We ran PET-OMat-S (machine-learned potential) on monoclinic Al2S2Se (Cc) and found that its lowest optical phonon at the zone centre (negative if imaginary) is 70.68 cm⁻¹. We ran r2SCAN on tetragonal GaGe2Sb (I-42d) (at 6 GPa) and found that its lowest optical phonon at the zone centre (negative if imaginary) is 53.12 cm⁻¹. When rhombohedral Zn3Hg2SSe4 (R3m) is calculated with r2SCAN, the lowest optical phonon at the zone centre (negative if imaginary) is 15.71 cm⁻¹. We ran r2SCAN on tetragonal Zn2SSe (P-4m2) (at 4.5 GPa) and found that its lowest optical phonon at the zone centre (negative if imaginary) is 60.01 cm⁻¹. We ran EAM (force field) on orthorhombic AlPt4Ti (Cmmm) (+3% biaxial strain in the (001) plane, other dimensions held) (remark: doubtful: it relaxed to a cell whose proportions differ from the given one's by over 8%) and found that its lowest optical phonon at the zone centre (negative if imaginary) is 53.13 cm⁻¹. We ran HSE12s on Zn4Sn3GeN8 (P1) and found that its lowest optical phonon at the zone centre (negative if imaginary) is 112.1 cm⁻¹. We ran HSE06 on orthorhombic NbY3O7 (Cmcm) and found that its lowest optical phonon at the zone centre (negative if imaginary) is -102.7 cm⁻¹. When NiPt2Au9 (C2/m) is calculated with r2SCAN, the lowest optical phonon at the zone centre (negative if imaginary) is 37.12 cm⁻¹. When tetragonal Sc2Te (P4/nmm) is calculated with PBEsol, the lowest optical phonon at the zone centre (negative if imaginary) is 73.56 cm⁻¹. When Ba4ZnCd (Cmmm) (-1.5% biaxial strain in the (001) plane) is calculated with r2SCAN, the lowest optical phonon at the zone centre (negative if imaginary) is 41.27 cm⁻¹. We ran SevenNet-0 (machine-learned potential) on MgCoGa (I4mm) (remark: doubtful: it relaxed to a cell whose proportions differ from the given one's by over 8%) and found that its lowest optical phonon at the zone centre (negative if imaginary) is 165.4 cm⁻¹. When SnPbGe4S2Te4 (Cm) (+1.5% biaxial strain in the (001) plane) is calculated with r2SCAN, the lowest optical phonon at the zone centre (negative if imaginary) is 37.43 cm⁻¹. We ran HSE06 on cubic In2CoPd (Fm-3m) and found that its lowest optical phonon at the zone centre (negative if imaginary) is 117.9 cm⁻¹. We ran HSE06 on rhombohedral Na4KBr5 (R-3m) and found that its lowest optical phonon at the zone centre (negative if imaginary) is 36.25 cm⁻¹. When orthorhombic HfSc2O5 (Cmcm) is calculated with PET-MAD-S 1.6 (machine-learned potential), the lowest optical phonon at the zone centre (negative if imaginary) is 89.26 cm⁻¹, the mean lattice thermal conductivity at 300 K is 11.22 W/(m K) and the mean lattice thermal conductivity at 300 K with a single isotope of each element is 11.25 W/(m K). We ran HSE06 on cubic YSc3O (Pm-3m) (at 0.5 GPa) and found that its lowest optical phonon at the zone centre (negative if imaginary) is 124.2 cm⁻¹. When tetragonal AlInPSb (P-4m2) is calculated with SG4, the lowest optical phonon at the zone centre (negative if imaginary) is 44.93 cm⁻¹. We ran SevenNet-l3i5 (machine-learned potential) on monoclinic Mo2TiCN2 (Cm) and found that its lowest optical phonon at the zone centre (negative if imaginary) is 148.7 cm⁻¹. We ran r2SCAN+rVV10 on 1T-CrTe2 and found that its lowest optical phonon at the zone centre (negative if imaginary) is 103.2 cm⁻¹. When orthorhombic TaNb2MoC4 (Pmm2) is calculated with PET-OMat-S (machine-learned potential), the lowest optical phonon at the zone centre (negative if imaginary) is 87.78 cm⁻¹. When rhombohedral Ge2SSe (R-3m) is calculated with AM05, the lowest optical phonon at the zone centre (negative if imaginary) is -80.81 cm⁻¹. When orthorhombic Sb2Se3 (Pnma) (-1% biaxial strain in the (100) plane) is calculated with rVV10, the lowest optical phonon at the zone centre (negative if imaginary) is 11.77 cm⁻¹. We ran CHGNet 0.3.0 (machine-learned potential) on cubic CdLiCl3 (Pm-3m) and found that its lowest optical phonon at the zone centre (negative if imaginary) is -232.3 cm⁻¹. When cubic LuMg3 (Fm-3m) is calculated with SOGGA, the lowest optical phonon at the zone centre (negative if imaginary) is 158.6 cm⁻¹. When TaNi5 (F-43m) (-2.4% uniaxial strain along [111]) is calculated with EAM (force field), the lowest optical phonon at the zone centre (negative if imaginary) is -31.94 cm⁻¹. We ran PBEsol on orthorhombic PbAg2Te3 (Imm2) and found that its lowest optical phonon at the zone centre (negative if imaginary) is 24.63 cm⁻¹. We ran r2SCAN on L10 NiFe (P4/mmm) (+3% uniaxial strain along [100]) and found that its lowest optical phonon at the zone centre (negative if imaginary) is 210.1 cm⁻¹. When monoclinic Cu3AgIr (Cm) (+1.2% biaxial strain in the (001) plane) is calculated with PET-OMAD-S (machine-learned potential), the lowest optical phonon at the zone centre (negative if imaginary) is 54.93 cm⁻¹. When tetragonal Na3KO2 (P-4m2) is calculated with PET-OMat-S (machine-learned potential), the lowest optical phonon at the zone centre (negative if imaginary) is 46.72 cm⁻¹. When rhombohedral GeBi2SeTe3 (R3m) is calculated with rVV10, the lowest optical phonon at the zone centre (negative if imaginary) is 32.65 cm⁻¹. We ran PBEsol on orthorhombic SnNb8 (Fmmm) and found that its lowest optical phonon at the zone centre (negative if imaginary) is 81.40 cm⁻¹. When rhombohedral AuLiH2 (R-3m) is calculated with MACE-MPA-0 (machine-learned potential), the lowest optical phonon at the zone centre (negative if imaginary) is 220.6 cm⁻¹.